First-principles data

Task: estimate the r2SCAN+rVV10 result for the band of the C-H stretch of CH2 bonded to C and N (the 2nd highest in wavenumber of 3 such; 3 modes per cell) at the reacting site after the step Hf(NEtMe)4 → Hf(NEtMe)3* + NEtMe* on bare beta-Si3N4 (0001) (slab model with a cell area of 1.5 nm²) (remark: such values missed their lab check in r2SCAN+rVV10; the product may have lower forms).
Answer: harmonic wave number of the lowest-energy mode in the band 2994 cm^-1, maximum harmonic wavenumber among the band's modes 3049 cm^-1, harmonic infrared absorption frequency for surface-normal polarisation 3009 cm^-1 and harmonic vibrational frequency (E ∥ surface) 3019 cm^-1

Task: estimate the r2SCAN+rVV10 result for the band of the bend of SiH bonded to three Si (2 modes per cell) at the reacting site before the step Si-H* + AlMe3 → Si-AlMe2* + CH4 on Si(100)-(2×1), with one H on each dimer atom (1.2 nm² cell).
Answer: harmonic wave number of the lowest-energy mode in the band 613 cm^-1 and maximum harmonic wavenumber among the band's modes 621 cm^-1

Q: What does r2SCAN+rVV10 give for the band of the rock of CH3 bonded to O (16 modes per cell) on OCH3-functionalized (101) face of α-cristobalite SiO2 (4.9 groups/nm²) (slab model with a cell area of 1.6 nm²) (remark: such values missed their lab check in r2SCAN+rVV10)?
A: The harmonic wave number of the lowest-energy mode in the band is 1175 cm^-1 and the maximum harmonic wavenumber among the band's modes is 1216 cm^-1.